Computed values

InAuPd$_4$ (C2/m, No. 12) by r2SCAN meta-GGA → Pd–Au nearest-neighbor distance 2.81 Å, Pd–In nearest-neighbor distance 2.81 Å, distance between nearest palladium atoms 2.81 Å
CuPt$_2$Co (Cmmm, No. 65) by r2SCAN meta-GGA → Co–Pt nearest-neighbor distance 2.65 Å, Pt–Cu nearest-neighbor distance 2.65 Å
PuSe$_2$Cl$_4$ (P$\bar{1}$, No. 2) by r2SCAN+rVV10 → distance between nearest selenium atoms 2.36 Å, Pu–Cl nearest-neighbor distance 2.56 Å
Y6MnTe2 (P-62m) by r2SCAN+rVV10 → Y–Mn nearest-neighbor distance 2.89 Å, Y–Te nearest-neighbor distance 3.20 Å
C$_7$H$_5$CuN$_6$S (P2$_1$/c, No. 14) by r2SCAN+rVV10 → Cu–N nearest-neighbor distance 1.90 Å
AlFe$_2$Sc$_2$ (Immm, No. 71) by r2SCAN meta-GGA → distance between nearest iron atoms 2.40 Å, Fe–Al nearest-neighbor distance 2.50 Å, Sc–Fe nearest-neighbor distance 2.76 Å
C$_{16}$H$_{24}$CaN$_6$O$_{10}$S$_4$ (P$\bar{1}$, No. 2) by r2SCAN+rVV10 → C–S nearest-neighbor distance 1.70 Å, Ca–O nearest-neighbor distance 2.30 Å
Sn$_5$SbTe$_4$ (I4/mmm, No. 139) by r2SCAN+rVV10 → Sn–Sb nearest-neighbor distance 3.06 Å, Sn–Te nearest-neighbor distance 3.13 Å
BiPd$_6$Mg$_5$ (Cmmm, No. 65) by r2SCAN meta-GGA → Mg–Pd nearest-neighbor distance 2.71 Å, Pd–Bi nearest-neighbor distance 2.84 Å
Zn$_4$CuMn (P4/mmm, No. 123) by r2SCAN meta-GGA → Cu–Zn nearest-neighbor distance 2.53 Å, distance between nearest zinc atoms 2.65 Å, Mn–Zn nearest-neighbor distance 2.69 Å
K$_4$(O$_2$)$_3$ (potassium sesquioxide) (Cc, No. 9) by r2SCAN meta-GGA → distance between nearest oxygen atoms 1.38 Å, K–O nearest-neighbor distance 2.66 Å
InK$_3$Br$_6$ (P2$_1$/c, No. 14) by r2SCAN+rVV10 → In–Br nearest-neighbor distance 2.68 Å, K–Br nearest-neighbor distance 3.16 Å
PbSnVCl6 (P-31c) by r2SCAN+U+rVV10 → V–Cl nearest-neighbor distance 2.51 Å, Sn–Cl nearest-neighbor distance 2.85 Å, Pb–Cl nearest-neighbor distance 2.87 Å
NiTi$_2$N (Cmcm, No. 63) by r2SCAN meta-GGA → Ti–N nearest-neighbor distance 2.05 Å, distance between nearest nickel atoms 2.44 Å
V$_2$RhBaO$_8$ (P$\bar{3}$, No. 147) by r2SCAN meta-GGA → V–O nearest-neighbor distance 1.65 Å, Rh–O nearest-neighbor distance 1.96 Å, Ba–O nearest-neighbor distance 2.91 Å
SnZn$_2$Ru$_4$Ge (P4/mmm, No. 123) by r2SCAN meta-GGA → Ru–Ge nearest-neighbor distance 2.59 Å, Ru–Zn nearest-neighbor distance 2.59 Å, Ru–Sn nearest-neighbor distance 2.69 Å
InK$_3$Sb$_2$ (Ibam, No. 72) by r2SCAN+rVV10 → In–Sb nearest-neighbor distance 2.91 Å, K–Sb nearest-neighbor distance 3.47 Å
Zr$_2$UK$_2$Se$_6$ (C2/m, No. 12) by r2SCAN+rVV10 → Zr–Se nearest-neighbor distance 2.73 Å, U–Se nearest-neighbor distance 2.88 Å, K–Se nearest-neighbor distance 3.21 Å
Ni3Pt (Pmmn) by r2SCAN meta-GGA → distance between nearest nickel atoms 2.50 Å, Ni–Pt nearest-neighbor distance 2.55 Å
InPdRhTi (F$\bar{4}$3m, No. 216) by r2SCAN meta-GGA → Rh–In nearest-neighbor distance 2.75 Å, Ti–Pd nearest-neighbor distance 2.75 Å, Ti–Rh nearest-neighbor distance 2.75 Å
Sn$_2$InAg$_5$ (I4/mmm, No. 139) by r2SCAN meta-GGA → distance between nearest silver atoms 3.04 Å, Ag–In nearest-neighbor distance 3.04 Å, Ag–Sn nearest-neighbor distance 3.04 Å
CaMg14Si (Amm2) by r2SCAN meta-GGA → Mg–Si nearest-neighbor distance 2.93 Å, distance between nearest magnesium atoms 3.00 Å, Ca–Si nearest-neighbor distance 3.12 Å
Mg$_3$LaSb$_3$ (R$\bar{3}$, No. 148) by r2SCAN+rVV10 → Mg–Sb nearest-neighbor distance 2.84 Å, La–Sb nearest-neighbor distance 3.26 Å
Cd$_2$Sr$_2$NaSb$_3$ (Pnma, No. 62) by r2SCAN+rVV10 → Cd–Sb nearest-neighbor distance 2.81 Å, Sr–Sb nearest-neighbor distance 3.27 Å, Na–Sb nearest-neighbor distance 3.30 Å
AlRh$_2$Mg$_4$Si (P$\bar{6}$m2, No. 187) by r2SCAN meta-GGA → Rh–Al nearest-neighbor distance 2.43 Å, Rh–Si nearest-neighbor distance 2.43 Å, Mg–Rh nearest-neighbor distance 2.84 Å, distance between nearest magnesium atoms 2.85 Å
VNaCl$_4$ (C2/c, No. 15) by r2SCAN+U+rVV10 → V–Cl nearest-neighbor distance 2.32 Å, Na–Cl nearest-neighbor distance 2.71 Å
Rh$_5$NiHf$_6$ (Immm, No. 71) by r2SCAN meta-GGA → Hf–Rh nearest-neighbor distance 2.74 Å, Hf–Ni nearest-neighbor distance 2.77 Å
Sn$_2$Na$_2$CsCl$_7$ (Imm2, No. 44) by r2SCAN+rVV10 → Sn–Cl nearest-neighbor distance 2.59 Å, Na–Cl nearest-neighbor distance 2.78 Å, Cs–Cl nearest-neighbor distance 3.80 Å
Nd$_2$K$_3$SbTe$_6$ (C2/m, No. 12) by r2SCAN+rVV10 → Sb–Te nearest-neighbor distance 3.09 Å, Nd–Te nearest-neighbor distance 3.18 Å, K–Te nearest-neighbor distance 3.48 Å
YSc3Sb4 (Cmmm) by r2SCAN+rVV10 → Sc–Sb nearest-neighbor distance 2.91 Å, Y–Sb nearest-neighbor distance 3.03 Å
GaOF (Pmmn, No. 59) by r2SCAN+rVV10 → Ga–F nearest-neighbor distance 1.92 Å, Ga–O nearest-neighbor distance 1.93 Å
CdCo(AsO4)(OH) (Pnma) by r2SCAN+U → H–O nearest-neighbor distance 0.98 Å, As–O nearest-neighbor distance 1.69 Å, Co–O nearest-neighbor distance 1.99 Å, Cd–O nearest-neighbor distance 2.16 Å